Ag2ZnSiSeS3 in P1 / PBEsol / electron band mass: 0.17 m0
La4S2TeSeH4 in C2/m / r²SCAN / electron band mass: 0.42 m0
HfPd2O6 in P-31m, no. 162 / PBEsol / electron band mass: 0.55 m0
Rb2LiAlCl6 in Fm-3m, no. 225 / r²SCAN / electron band mass: 0.57 m0
Cs2PbZnF6 in Fm-3m / r²SCAN / electron band mass: 0.86 m0
Na2RhO2F in P-3m1, no. 164 / HSE06 / electron band mass: 1.17 m0
TaRuAs in F-43m, no. 216 / r²SCAN (remark: doubtful) / electron band mass: 0.25 m0
Ca2AlGaTa2O10 in C2, no. 5 / r²SCAN / electron band mass: 0.96 m0